{"compound": "Rh6PdPt", "space_group": "#12", "method": "r2SCAN meta-GGA", "reflectance (450 nm) [%]": 78, "reflectance (550 nm) [%]": 81, "reflectance (633 nm) [%]": 82, "reflectance (650 nm) [%]": 82}
{"compound": "Ba2RhHfO6", "space_group": "Fm-3m", "method": "r2SCAN meta-GGA", "permittivity at 633 nm (ε1)": 5.6, "permittivity at 633 nm (ε2)": 1.5}
{"compound": "RbK4Br5", "space_group": "I4/mmm", "method": "r2SCAN+rVV10 shifted to the HSE06 gap", "onset of direct absorption at 1 per μm [eV]": 5.64, "calculated onset above band gap [eV]": 0.01, "onset of direct absorption at 10 per μm [eV]": 6.38, "direct absorption at 589 nm [per μm]": 0.00, "efficiency of an ideal solar cell 0.5 μm thick by direct absorption [%]": 0.0}
{"compound": "Ca3Pt2Sn4", "space_group": "#12", "method": "r2SCAN meta-GGA", "interband ε2 (3 eV)": 14, "interband ε2 (5 eV)": 6.6}
{"compound": "NaNdSeS", "space_group": "#160", "method": "r2SCAN+rVV10", "electron effective mass [electron masses]": 0.51}
{"compound": "Au6ZnSb", "space_group": "#12", "method": "r2SCAN meta-GGA", "plasma frequency [eV]": 6.10, "rms Fermi velocity [×10⁵ m/s]": 9.70, "resistivity times mean free path [×10⁻¹⁶ Ω m²]": 13.2, "lowest plasma frequency [eV]": 5.68, "highest plasma frequency [eV]": 6.38, "resistivity times mean free path along best axis [×10⁻¹⁶ Ω m²]": 12.3}
{"compound": "Cs4ZnO3", "space_group": "#14", "method": "r2SCAN+rVV10", "bulk over shear modulus": 2.82, "longitudinal sound speed [km/s]": 2.83, "transverse sound speed [km/s]": 1.39, "mean sound speed [km/s]": 1.56, "Debye temperature [K]": 158, "minimum lattice thermal conductivity [W/(m K)]": 0.36}
{"compound": "Zr2IrGa3", "space_group": "#8", "method": "r2SCAN meta-GGA", "permittivity at 633 nm (ε1)": 2.0, "permittivity at 633 nm (ε2)": 21}
{"compound": "ReBrCl6", "space_group": "#15", "method": "r2SCAN+rVV10", "hole mass (at 18° from [10−1]) [m_e]": 3.5, "hole mass (at 8° from [101]) [m_e]": 18, "hole mass (along b) [m_e]": 25}
{"compound": "C5H6N2O4", "space_group": "#15", "method": "r2SCAN+rVV10", "elastic constant (C46) [GPa]": -2.5}
{"compound": "Rb2Fe(SO4)2·6H2O", "space_group": "P21/c", "method": "r2SCAN+U", "elastic constant (C44) [GPa]": 9.5, "elastic constant (C55) [GPa]": 14.0, "elastic constant (C66) [GPa]": 6.9, "elastic constant (C15) [GPa]": -6.6, "elastic constant (C25) [GPa]": 1.1, "elastic constant (C35) [GPa]": -3.3}
{"compound": "EuAl3AmO7", "space_group": "#35", "method": "r2SCAN meta-GGA", "resistivity times mean free path along worst axis [×10⁻¹⁶ Ω m²]": 825, "spin polarisation of current [%]": 100}
{"compound": "TlCeAlSe4", "space_group": "#11", "method": "r2SCAN+rVV10", "electrons per atom (filled shells, Tl 6s)": 1.9, "band centre from the valence band top (filled shells, Tl 6s) [eV]": -4.47, "electrons per atom (filled shells, Tl 6p)": 0.8, "electrons per atom (filled shells, Ce 5d)": 2.0, "electrons per atom (filled shells, Ce 4f)": 1.0, "band centre from the valence band top (filled shells, Ce 4f) [eV]": -1.17}
{"compound": "LuPbH", "space_group": "#187", "method": "r2SCAN meta-GGA", "interband ε2 (0.5 eV)": 0.00, "interband ε2 (0.75 eV)": 0.00, "interband ε2 (1 eV)": 0.03, "interband ε2 (1.25 eV)": 2.5, "interband ε2 (1.5 eV)": 9.4, "interband ε2 (2 eV)": 18}
{"compound": "V2Pt", "space_group": "#69", "method": "r2SCAN meta-GGA", "volume [Å³ per atom]": 14}
{"compound": "Tl2SrMgCl6", "space_group": "R-3", "method": "r2SCAN+rVV10 shifted to the HSE06 gap", "refractive index at long wavelengths": 1.84, "electronic permittivity": 3.40, "refractive index at 589 nm": 1.88, "birefringence at long wavelengths": 0.019, "birefringence at 589 nm": 0.020, "Abbe number": 30}